crystal	system	theory	remark	iridium 4f7/2 electron binding energy below the Fermi level after calibration against a single experimental peak [eV]	ΔBE(Ir 4f7/2) vs. the substrate peak [eV]
adsorbate-free Ir (111) facet	surface Ir atom (bonded to 9 Ir, and to C and Mo of the adsorbate; 0.2 Å above the adsorbate-free surface's top heavy atom; one of 2 alike) beside intact adsorbed Mo(CO)6, coverage 0.98 per nm²	RPBE ΔSCF on r2SCAN+rVV10 geometries	its lab check passed, but had no case like this; at best metastable, as a reacted form is lower	60.79	-0.02